r2SCAN meta-GGA run on reduced-density amorphous InGaZnO4 (ρ = 4.75 g cm⁻³), O atom (bonded to 4 Zn; 2.68 Å from the defect) at an O vacancy (charge 0; the missing O was bonded to 2 In and 1 Zn; nearest metals In at 2.1 Å, In at 2.2 Å, Zn at 2.5 Å, Zn at 2.8 Å and Zn at 3.6 Å) (remark: such values missed their lab check; a learned potential made the glass; the sign means little, as η is near 1) finished: ¹⁷O C_Q = 2.28 MHz, electric-field-gradient (EFG) asymmetry η = 0.95